We ran PBEsol+DMFT on LiNbPt2 in P4/mmm and found that its highest long-lived on-site d-electron moment in the paramagnetic (PM) phase is 0.147 μB, its largest instantaneous d-shell magnetic moment is 1.724 μB and its mass enhancement m*/m is 1.070.
When Co3Pd2Pt3 in P3m1 is calculated with HSE06 hybrid DFT, the DOS near EF (about ±0.2 eV) is 0.509 states/eV per atom, the spin polarization ratio near the Fermi energy is -48.11 % and the maximum site-projected spin moment is 2.343 μB.
We ran DFT (PBEsol) on Rb2AgTlF6 in Fm-3m (remark: doubtful: the gap is so narrow that the bands may be inverted) and found that its electron effective mass is 0.46 m₀.
When Co4NiAl3 in P4mm is calculated with EAM (force field) (remark: doubtful: it relaxed to a cell whose proportions differ from the given one's by over 8%), the lowest optical phonon frequency at Γ (imaginary shown as negative) is 119.5 cm⁻¹.
When TaCoSi in P-42m is calculated with TASK, the reflectance at 589 nm is 46.65 %, the refractive index at 589 nm is 4.663, the extinction coefficient at 589 nm is 1.702 and the extinction coefficient at 193 nm is 2.758.
We ran HSEsol on cobalt arsenic sulfide in P213 and found that its theoretical minimum direct energy gap is 2.009 eV.
When RaAs2O6 in P-31m is calculated with SOGGA, the electron effective mass is 0.40 m₀.
We ran MACE-MPA-0 (machine-learned potential) on V3NiGe2Si2 in Pmm2 and found that its Hill shear modulus is 54.54 GPa, its Young's modulus (Voigt–Reuss–Hill average) is 144.5 GPa, its Poisson's ratio (Voigt–Reuss–Hill average) is 0.325, its longitudinal acoustic velocity (polycrystalline average) is 5.760 km/s, its polycrystalline transverse sound velocity is 2.934 km/s and its θD^el is 410.8 K.
We ran optPBE-vdW on Na2HgGeS4 in I-42m and found that its average volume per atom is 26.0 A^3/atom.
We ran rev-vdW-DF2 on HfSiC2 in Pmm2 (remark: doubtful) and found that its Fermi-surface average of vF is 5.804 10⁵ m/s.
When LiHTe in Pmc21 is calculated with PET-OMAD-S+D3(BJ) (machine-learned potential) (remark: without LO-TO splitting), the highest phonon wavenumber at q = 0 (without LO–TO splitting) is 2007 cm⁻¹.
We ran r2SCAN+rVV10 on lithium niobate-type magnesium metatitanate ((0001) biaxial strain, ε = -1%) and found that its theoretical minimum direct energy gap is 4.086 eV. When unstrained MgTiO3 (geikielite, R-3) is measured, the band gap is 3.7 eV.
When Ac2Y4O8IBr in I4/mmm is calculated with DFT (PBEsol), the harmonic mean of the directional hole effective masses is 1.441 m₀.
When ZrAgSi2 in P4/nmm is calculated with DFT (PBEsol) (remark: without LO-TO splitting), the highest phonon wavenumber at q = 0 (without LO–TO splitting) is 322 cm⁻¹.
We ran r2SCAN meta-GGA on Ce2AgAuSi2 in P3m1 and found that its average volume per atom is 22.5 A^3/atom.
We ran HSE06 hybrid DFT on Cs2ZnSi in Cmcm ((001) biaxial strain, ε = -2%) and found that its average volume per atom is 38.0 A^3/atom.